First-principles data

GaAlBP₃ (Imm2, No. 44) by DFT (PBEsol) (remark: without LO-TO splitting) → top optical phonon 643 cm-1
TiAl2 (Cmmm) by rev-vdW-DF2 (remark: without LO-TO splitting) → top optical phonon 347 cm-1
Ti₄NiAg (P4/mmm, No. 123) by hybrid DFT (HSE06) → energy of formation -0.16 eV/atom
NbTiZnIn (P4mm) by hybrid DFT (HSE06) → volume 17.3 Å³/atom